{"compound": "rock-salt magnesium selenide", "space_group": "Fm-3m, cubic", "system": "Ag incorporated on the Mg sublattice, 1 in 27", "method": "r2SCAN meta-GGA", "lattice constant a [Å]": 5.477, "mean distance from the doped site to its 6 nearest neighbours [Å]": 2.784, "change in volume per atom [%]": 0.242}
{"compound": "Ga2B2P3Sb", "space_group": "P1, triclinic", "system": "neutral Ga vacancy (site 1 of 4), 32-atom cell", "method": "HSE06 hybrid DFT", "calculated widest gap near the Fermi level [eV]": 0.345, "calculated gap between filled and empty levels [eV]": 0.000}
{"compound": "LiZnCl3", "system": "neutral Cl vacancy (2-fold site) in a sheet, 40-atom cell", "method": "SCAN+rVV10", "remark": "doubtful", "ionization potential [eV]": 6.23}
{"compound": "Mg3La", "space_group": "P6_3/mmc, hexagonal", "method": "sX-LDA", "density of states within about 0.2 eV of the Fermi level [states/eV per atom]": 0.898}
{"compound": "SrMgPd2", "space_group": "R-3m", "system": "(11-20) surface, 6.8 Å film", "method": "vdW-DF-C09", "surface energy [J/m²]": 1.20}
{"compound": "Ba3Hf2BiO9", "space_group": "P-3, trigonal", "system": "Sr incorporated on the Ba sublattice (site 2 of 2), 1 in 9", "method": "HSE06 hybrid DFT", "remark": "doubtful: the average over energy may be far from the value at the Fermi level itself, and can even change the other way", "density of states within about 0.4 eV of the Fermi level [states/eV per atom]": 0.180}
{"compound": "Mg3YScCo2", "space_group": "C2/m, monoclinic", "method": "PBEsol+DMFT", "largest lasting moment of a d shell in the paramagnet [μB]": 0.266, "largest instantaneous moment of a d shell [μB]": 1.427, "mass enhancement of the quasiparticles": 1.323}
{"compound": "La2Ag3InAl4", "space_group": "P-4m2", "system": "Au substituting for Ag (5-fold site), 1 in 12", "method": "HSE03", "density of states within about 0.4 eV of the Fermi level [states/eV per atom]": 0.397}
{"compound": "ZrFe3B2", "space_group": "P6/mmm, hexagonal", "method": "MACE-MPA-0 (machine-learned potential)", "energy of formation [eV per atom]": -0.49}
{"compound": "Pb3SSe2", "space_group": "C2/c, monoclinic", "system": "neutral interstitial Se, 36-atom cell", "method": "DFT (PBEsol)", "calculated gap between filled and empty levels [eV]": 0.160}
{"compound": "Mg3SeTe2", "space_group": "Cc", "method": "DFT (PBEsol)", "volume [Å³ per atom]": 30.8}
{"compound": "BaOs4Sb12", "space_group": "Im-3", "method": "BEEF-vdW", "density of states within about 0.4 eV of the Fermi level [states/eV per atom]": 0.734}
{"compound": "Pd7Au5", "space_group": "C2/m, monoclinic", "system": "(100) surface, 12.8 Å film", "method": "DFT (PBEsol)", "density of states within about 0.2 eV of the Fermi level [states/eV per atom]": 1.308}
{"compound": "W2Au10Zn3Pd", "space_group": "Amm2, orthorhombic", "method": "MACE-MPA-0 (machine-learned potential)", "transverse speed of sound in a polycrystal [km/s]": 1.218, "elastic Debye temperature [K]": 160.1}
{"compound": "Sr2Zr3O8", "space_group": "C2/m, monoclinic", "system": "Hf incorporated on the Zr sublattice (site 2 of 2), 1 in 6", "method": "GW (G₀W₀@r²SCAN)", "calculated widest gap near the Fermi level [eV]": 5.986, "calculated gap between filled and empty levels [eV]": 5.986}
{"compound": "TaMo2S3Se3", "space_group": "Cm, monoclinic", "method": "r²SCAN+D3(BJ)", "volume [Å³ per atom]": 19.6}